{"compound": "N on O's site in amorphous In-Ga-Zn oxide (In:Ga:Zn = 3:1:1)", "system": "at an O site originally bonded to Ga at 2.00 Å, In at 2.19 Å, In at 2.32 Å, In at 2.34 Å", "method": "DD-PBE0", "remark": "a learned potential made the glass; not checked against measurements, and a related check on crystals missed; a single hole may be bound too weakly; one site in one model", "effective correlation energy U_eff [eV]": -0.20}
{"compound": "interstitial H near the interface of amorphous HfO2 on amorphous SiO2", "system": "0.8 Å into the amorphous SiO2 from interface 1, bonded to 1 O at charge +1, bonded to 1 Hf at charge -1", "method": "hybrid DFT (HSE06)", "remark": "one site in one model; includes a wider rearrangement of the stack; the H stays a proton, with its electrons on the stack's own atoms; not converged with the cell's size; this method missed its lab check", "effective correlation energy U (negative for negative-U behavior), charge state 0 [eV]": -2.45}
{"compound": "near-interfacial O_i defect in an a-Al2O3/a-InGaZnO4 stack", "system": "0.5 Å from interface 1 in a-InGaZnO4, bonded to 1 O for q = +2 and to 2 Ga + 1 Zn for q = -2", "method": "hybrid DFT (HSE06)", "remark": "one site in one model; this method missed its lab check", "effective correlation energy U (negative for negative-U behavior), charge state +1 [eV]": 0.20}
{"compound": "interstitial H near the interface of SiO2 on Si0.75Ge0.25(001) strained to Si", "system": "3.9 Å into the Si0.75Ge0.25 from interface 2, bonded to 2 Si at charge +1, bonded to 1 Si at charge -1", "method": "TASK", "remark": "one site in one model; the same calculation in HSE06 missed its lab check", "effective correlation energy U (negative for negative-U behavior), charge state 0 [eV]": -0.01}
{"compound": "amorphous gallium zinc oxide (1:5 Ga:Zn) with one O replaced by N", "system": "at the oxygen site with four zinc nearest neighbours at 1.82, 2.05, 2.12 and 2.18 Å prior to defect formation", "method": "DD-PBE0", "remark": "a learned potential made the glass; not checked against measurements, and a related check on crystals missed; a single hole may be bound too weakly; one site in one model", "effective correlation energy U_eff [eV]": 0.68}
{"compound": "Ga vacancy near the interface of Al2O3 on GaN(0001)", "system": "1.6-Å depth in GaN relative to interface 2, (000-1) (N-polar) GaN face adjoining Al2O3, bonded to 4 N atoms", "method": "HISS", "remark": "one site in one model; the defect moves or rebonds away from this site; the same calculation in HSE06 missed its lab check", "effective correlation energy U (negative for negative-U behavior), charge state +2 [eV]": 1.11, "effective correlation energy U (negative for negative-U behavior), charge state +1 [eV]": -1.48, "effective correlation energy U (negative for negative-U behavior), charge state 0 [eV]": 0.85}
{"compound": "a Si dangling bond (backed by three C) near the interface of Al2O3 on 4H-SiC(0001)", "system": "0.9 Å into the 4H-SiC from interface 1, the Si face, (0001), of 4H-SiC against Al2O3", "method": "HISS", "remark": "one site in one model; the same calculation in HSE06 failed its lab check", "effective correlation energy U (negative for negative-U behavior), charge state 0 [eV]": 1.04}
{"compound": "interstitial oxygen in amorphous indium gallium oxide (In:Ga = 1:1)", "system": "at a site where it rests at charge 0 as a peroxide ion, with O bonded to Ga at 1.93 Å, and O bonded to Ga at 1.87 Å, Ga at 1.91 Å", "method": "DD-PBE0", "remark": "a learned potential made the glass; not checked against measurements, and a related check on crystals missed; a single hole may be bound too weakly; one site in one model", "effective correlation energy U_eff [eV]": -0.37}
{"compound": "O_i in a-InGaZnO4 (quench rate 3 K/ps)", "system": "peroxide site, bond lengths at q = 0: O(1)–Ga 1.93 Å, O(1)–Ga 1.94 Å, O(2)–In 2.25 Å, O(2)–Zn 2.38 Å", "method": "hybrid DFT (HSE06)", "remark": "a learned potential made the glass; not checked against measurements, and a related check on crystals missed; a single hole may be bound too weakly; one site in one model", "effective correlation energy U_eff [eV]": -0.56}
{"compound": "O interstitial in amorphous In-Ga-Zn-O (In:Ga:Zn = 2:1:3)", "system": "at a site where it rests at charge 0 as a peroxide ion, with O bonded to Zn at 2.01 Å, Zn at 2.01 Å, Zn at 2.05 Å, and O bonded to Zn at 1.92 Å, In at 2.20 Å", "method": "DFT (r2SCAN)", "remark": "a learned potential made the glass; not checked against measurements, and a related check on crystals missed; a single hole may be bound too weakly; one site in one model", "effective correlation energy U_eff [eV]": -0.29}
{"compound": "near-interfacial O_i defect in an a-HfO2/a-InGaZnO4 stack", "system": "0.5 Å into the amorphous HfO2 from interface 1, bonded to 1 O + 1 Zn at charge +2, bonded to 1 Hf + 1 In + 1 Zn at charge -2", "method": "hybrid DFT (HSE06)", "remark": "one site in one model; its depth differs with its charge; this method missed its lab check", "effective correlation energy U (negative for negative-U behavior), charge state 0 [eV]": 1.63}
{"compound": "an O vacancy near the interface of amorphous HfO2 on amorphous Al2O3", "system": "1.7 Å into the amorphous HfO2 from interface 2, at a site bonded to 1 Al + 2 Hf", "method": "hybrid DFT (HSE06)", "remark": "one site in one model; includes a wider rearrangement of the stack; the carrier is trapped on other atoms nearby; not converged with the cell's size; this method missed its lab check", "effective correlation energy U (negative for negative-U behavior), charge state 0 [eV]": 0.01}
{"compound": "self-trapped holes (peroxide, charge state +2) in amorphous In-Ga-O (In:Ga = 1:2)", "system": "in a few-Å radius around an O site at the VB edge, original nearest neighbors Ga 1.95 Å, In 2.14 Å, In 2.23 Å", "method": "HSE06 (relaxed in HSE06)", "remark": "a learned potential made the glass; not checked against measurements, and a related check on crystals missed; one site in one model", "effective correlation energy U_eff [eV]": -0.50}
{"compound": "N on O's site in amorphous In-Ga-Zn oxide (In:Ga:Zn = 2:1:1)", "system": "at an O site originally bonded to Zn at 1.92 Å, Zn at 2.02 Å, In at 2.09 Å, In at 2.15 Å", "method": "DFT (r2SCAN)", "remark": "a learned potential made the glass; not checked against measurements, and a related check on crystals missed; a single hole may be bound too weakly; one site in one model", "effective correlation energy U_eff [eV]": 0.09}
{"compound": "a Si dangling bond (backed by two Si and one O) near the interface of Al2O3 on Si(001)", "system": "0.6 Å into the Si from interface 1, the upper (001) face of Si against Al2O3", "method": "hybrid DFT (HSE06)", "remark": "one site in one model; this method failed its lab check", "effective correlation energy U (negative for negative-U behavior), charge state 0 [eV]": 0.36}
{"compound": "O vacancy near the nitrided SiO2/4H-SiC interface (polar faces)", "system": "in amorphous SiO2, 5.5 Å from interface 1 (nitrided SiO2 on Si-face 4H-SiC(0001)), site bonded to 2 Si", "method": "hybrid DFT (HSE06)", "remark": "one site in one model; not converged with the cell's size; this method missed its lab check", "effective correlation energy U (negative for negative-U behavior), charge state +1 [eV]": -1.55}
{"compound": "O interstitial in amorphous In-Ga-Zn-O (In:Ga:Zn = 1:3:2)", "system": "site hosting a peroxo group at net defect charge 0, with Ga–O (1.87 Å) and Zn–O (2.07 Å) bonds to one atom and two In–O bonds (2.19, 2.25 Å) to the other", "method": "HSE06 (relaxed in HSE06)", "remark": "a learned potential made the glass; not checked against measurements, and a related check on crystals missed; one site in one model", "effective correlation energy U_eff [eV]": -0.95}
{"compound": "Ga3≡As• dangling bond near the HfO2/GaAs(110) interface", "system": "1.1 Å inside GaAs from its lower (110) interface with HfO2 (interface 2)", "method": "DFT (r2SCAN)", "remark": "one site in one model; the same calculation in HSE06 failed its lab check on Si and SiC", "effective correlation energy U (negative for negative-U behavior), charge state 0 [eV]": 0.79}
{"compound": "nitrogen vacancy near the SiO2/GaN(1-100) interface", "system": "1.8 Å inside the GaN layer from interface no. 2, 4-fold Ga coordination", "method": "HISS", "remark": "one site in one model; the defect moves or rebonds away from this site; the same calculation in HSE06 missed its lab check", "effective correlation energy U (negative for negative-U behavior), charge state 0 [eV]": -1.06}
{"compound": "N on O's site in amorphous In-Zn oxide (In:Zn = 1:3)", "system": "at an O site originally bonded to Zn at 1.97 Å, Zn at 1.99 Å, Zn at 2.06 Å, In at 2.22 Å", "method": "hybrid DFT (HSE06)", "remark": "a learned potential made the glass; not checked against measurements, and a related check on crystals missed; a single hole may be bound too weakly; one site in one model", "effective correlation energy U_eff [eV]": -0.24}
{"compound": "a Si vacancy near the interface of SiO2 on Si(001) under 1.5% biaxial tension", "system": "7.6 Å into the Si from interface 1, at a site bonded to 4 Si", "method": "HISS", "remark": "one site in one model; the defect moves or rebonds away from this site; the same calculation in HSE06 missed its lab check", "effective correlation energy U (negative for negative-U behavior), charge state -1 [eV]": 0.59}
{"compound": "a-Al2O3/a-In3GaZn2O8 interface with a nearby oxygen vacancy", "system": "interface 1, depth 5.4 Å into a-In3GaZn2O8, CN(In) = 3, CN(Zn) = 1", "method": "TASK", "remark": "one site in one model; a nearby site is lower; a lower state of another sort isn't counted; not converged with the cell's size; a charge may be bound only by the small cell; a lower structure may be missing; the same calculation in HSE06 missed its lab check", "effective correlation energy U (negative for negative-U behavior), charge state +1 [eV]": -0.43}
{"compound": "Ge dangling bond back-bonded to two Ge and one O near the Al2O3/Ge(001) interface", "system": "bottom interface Ge(001)/Al2O3, no. 2, 0.2 Å on the Ge side", "method": "TASK", "remark": "one site in one model; the same calculation in HSE06 failed its lab check on Si and SiC", "effective correlation energy U (negative for negative-U behavior), charge state 0 [eV]": -0.01}
{"compound": "O interstitial in amorphous In-Ga-Zn-O (In:Ga:Zn = 2:3:1)", "system": "at a site where it rests at charge 0 as a peroxide ion, with O bonded to In at 2.12 Å, In at 2.19 Å, and O bonded to Ga at 2.00 Å, Ga at 2.03 Å", "method": "DD-PBE0", "remark": "a learned potential made the glass; not checked against measurements, and a related check on crystals missed; a single hole may be bound too weakly; one site in one model", "effective correlation energy U_eff [eV]": -0.60}
{"compound": "interstitial O in amorphous In-Ga-Zn oxide (In:Ga:Zn = 1:3:6)", "system": "at a site where it rests at charge 0 as a peroxide ion, with O bonded to Zn at 1.97 Å, In at 2.19 Å, and O bonded to Ga at 1.86 Å, Zn at 2.13 Å, Zn at 2.23 Å", "method": "HSE06 (relaxed in HSE06)", "remark": "a learned potential made the glass; not checked against measurements, and a related check on crystals missed; one site in one model; a lower form of another sort isn't counted", "effective correlation energy U_eff [eV]": -0.99}
{"compound": "a-HfO2/a-In3GaZn2O8 interface with a nearby oxygen vacancy", "system": "interface 2, depth 2.8 Å into a-In3GaZn2O8, CN(In) = 3, CN(Zn) = 1", "method": "DFT (r2SCAN)", "remark": "one site in one model; a lower structure may be missing; the same calculation in HSE06 missed its lab check", "effective correlation energy U (negative for negative-U behavior), charge state +1 [eV]": -0.06}
{"compound": "amorphous indium zinc oxide (5:1 In:Zn) with one O replaced by N", "system": "O site originally coordinated by three In atoms at 2.04, 2.11 and 2.15 Å", "method": "DD-PBE0", "remark": "a learned potential made the glass; not checked against measurements, and a related check on crystals missed; a single hole may be bound too weakly; one site in one model", "effective correlation energy U_eff [eV]": 0.70}
{"compound": "N occupying the oxygen site in amorphous 1:1:2 In-Ga-Zn oxide", "system": "local environment of the original O: Zn–O 1.94 and 2.00 Å, In–O 2.12 Å, Ga–O 2.14 Å", "method": "HSE06 (relaxed in HSE06)", "remark": "a learned potential made the glass; not checked against measurements, and a related check on crystals missed; one site in one model", "effective correlation energy U_eff [eV]": 0.03}
{"compound": "Si dangling bond (backed by three N) near the interface of SiO2 on Si3N4 (model 2)", "system": "distance from interface 1 into the amorphous Si3N4: 2.3 Å", "method": "TASK", "remark": "one site in one model; the same calculation in HSE06 missed its lab check", "effective correlation energy U (negative for negative-U behavior), charge state 0 [eV]": 1.62}
{"compound": "amorphous Ga2O3 with one O atom replaced by N", "system": "O site originally coordinated by three Ga atoms at 1.82, 1.84 and 1.89 Å", "method": "HSE06 (relaxed in HSE06)", "remark": "a learned potential made the glass; not checked against measurements, and a related check on crystals missed; one site in one model", "effective correlation energy U_eff [eV]": -0.51}
{"compound": "interstitial oxygen in amorphous indium gallium oxide (In:Ga = 3:1)", "system": "site of a peroxide dumbbell at defect charge 0, one O lying 1.95 Å from Ga and 2.22 Å from In, its partner 1.93 Å from Ga and 2.33 Å from In", "method": "hybrid DFT (HSE06)", "remark": "a learned potential made the glass; not checked against measurements, and a related check on crystals missed; a single hole may be bound too weakly; one site in one model", "effective correlation energy U_eff [eV]": -0.80}
{"compound": "self-trapped holes (peroxide, charge state +2) in amorphous Ga-Zn-O (Ga:Zn = 2:1)", "system": "in a few-Å radius around an O site at the VB edge, original nearest neighbors Ga 1.82 Å, Zn 1.90 Å, Zn 1.94 Å", "method": "HISS", "remark": "a learned potential made the glass; not checked against measurements, and a related check on crystals missed; a single hole may be bound too weakly; one site in one model; a lower form of another sort isn't counted", "effective correlation energy U_eff [eV]": -1.59}